{"compound": "GaTiTaO6", "space_group": "P42nm", "system": "neutral vacant O site (VO)", "method": "r2SCAN", "remark": "unsure", "change in net magnetic moment per vacancy [Bohr magnetons]": 0.00}
{"compound": "α-zinc pyrovanadate", "system": "neutral vacant O site (Va_O)", "method": "r2SCAN", "change in net magnetic moment per vacancy [Bohr magnetons]": 2}
{"compound": "Ti3SnO8", "space_group": "P2", "system": "neutral vacant Ti site (VTi)", "method": "r2SCAN", "change in net magnetic moment per vacancy [Bohr magnetons]": 2}
{"compound": "CdIn2Se4 (cadmium indium selenide)", "space_group": "I-42m", "system": "neutral vacant In site (VIn)", "method": "r2SCAN+rVV10", "change in net magnetic moment per vacancy [Bohr magnetons]": 1}
{"compound": "Ba2CdAs2", "space_group": "Cmc21", "system": "neutral vacant Cd site (VCd)", "method": "r2SCAN", "change in net magnetic moment per vacancy [Bohr magnetons]": 0.00}
{"compound": "Ca2RuO4 (dicalcium ruthenate)", "space_group": "P21/c", "system": "neutral vacant O site (VO)", "method": "r2SCAN", "change in net magnetic moment per vacancy [Bohr magnetons]": 0.00}
{"compound": "Ba3PdCd3", "space_group": "Imm2", "system": "neutral vacant Cd site (VCd)", "method": "r2SCAN", "change in net magnetic moment per vacancy [Bohr magnetons]": 0.00}
{"compound": "LaAu2AlGe", "space_group": "P4/nmm", "system": "neutral vacant Al site (VAl)", "method": "r2SCAN", "change in net magnetic moment per vacancy [Bohr magnetons]": 0.00}
{"compound": "Sc3Ir4Ga8", "space_group": "Fm-3m", "system": "neutral vacant Ga site (VGa)", "method": "r2SCAN", "change in net magnetic moment per vacancy [Bohr magnetons]": 0.00}
{"compound": "Mn3Cr2Si3O12", "space_group": "Ia-3d", "system": "neutral O vacancy", "method": "r2SCAN+U", "change in net magnetic moment per vacancy [Bohr magnetons]": 0.00}
{"compound": "Sc4GeSe3", "space_group": "Pm-3m", "system": "neutral vacant Sc site (VSc)", "method": "r2SCAN+rVV10", "change in net magnetic moment per vacancy [Bohr magnetons]": 0.00}
{"compound": "Ti6CN2", "space_group": "P42/mnm", "system": "neutral vacant N site (VN)", "method": "r2SCAN", "change in net magnetic moment per vacancy [Bohr magnetons]": 0.00}